Simulation summary

With HSE03, we obtain for a (001) slab of orthorhombic Hf2Pd2Au (Cmcm, no. 63) (9.7 Å film) a DOS within ~0.2 eV of EF of 0.526 states/eV per atom.
With HSE06, we obtain for the (100) surface of SrHfPt (P4/nmm) (4.7 Å film) a calculated Eg of 0.0 eV.
With PBEsol, we obtain for a (10-10) slab of hexagonal RuIr3 (P6_3/mmc, no. 194) (9.4 Å film) a DOS within ~0.2 eV of EF of 1.346 states/eV per atom.
With RS-DDH, we obtain for a Pb-for-Ga substitution (Pb_Ga) in chalcopyrite AgGaS2 (1 in 16) a calculated energy separation between the highest filled and lowest empty states of 0.782 eV, a total spin magnetic moment of the cell of 1 μB and a largest on-site spin moment of 0.137 μB.
With HSE06, we obtain for a (11-20) slab of trigonal Zr2S (P-3m1, no. 164) (10.6 Å film) a WF of 3.2 eV.
Calculations on CsAuC2 (C2/m) with revPBE0 yield a calculated Eg of 3.6 eV.
With PET-OMat-S (machine-learned potential), we obtain for a neutral vacancy on the Mg sublattice (V_Mg) (next to 12 Mg) in tetragonal Mg7Al (I4/mmm, no. 139) (40-atom cell, Al-rich) a defect formation energy of 0.7 eV.
With r²SCAN, we obtain for a (100) slab of tetragonal Y2Pt2In (P4/mbm, no. 127) (7.7 Å film) a surface formation energy of 1.5 J/m².
With SevenNet-0 (machine-learned potential), we obtain for a neutral vacancy on the Sr sublattice (V_Sr) in orthorhombic Sr2CuF6 (Cmce, no. 64) (36-atom cell, from the pure elements) a defect formation energy of 10.5 eV.
Calculations on the (100) surface of CaRuBN (P4/nmm) (7.1 Å film) with optB86b-vdW yield a calculated Eg of 0.0 eV.
With AM05, we obtain for a (11-20) film of RhPd (about 10 Å thick, with Au for the outermost Pd) a WF of 4.7 eV.
With rVV10, we obtain for a Br-for-S substitution (Br_S) in tetragonal Ni5GeS2 (I4/mmm, no. 139) (1 in 8) a DOS within ~0.4 eV of EF of 0.682 states/eV per atom, a degree of spin polarisation around EF of 0.09 % and a largest on-site spin moment of 0.039 μB.
With r2SCAN+rVV10, we obtain for a neutral vacancy on the N sublattice (V_N) in rhombohedral CsCdN3O6 (R3, no. 146) (33-atom cell) a total spin magnetic moment of the cell of 1 μB and a largest on-site spin moment of 0.378 μB.
Calculations on Co substituting for Mn in L12 MnPt3 (Pm-3m) (25% Co) with TASK yield a DOS within ~0.4 eV of EF of 0.703 states/eV per atom, a degree of spin polarisation around EF of -6.87 %, a total spin magnetic moment of the cell of 17.96 μB and a largest on-site spin moment of 4.218 μB.
With r²SCAN, we obtain for a Hf-for-Y substitution (Hf_Y) (8-fold site) in orthorhombic Y3SbO7 (Cmcm, no. 63) (1 in 12) (remark: doubtful: two programs disagree under PBEsol) a substitution energy E_sub of 2.5 eV.
With HISS, we obtain for orthorhombic BaIrAl4 (Pmma, no. 51) a calculated Eg of 0.0 eV.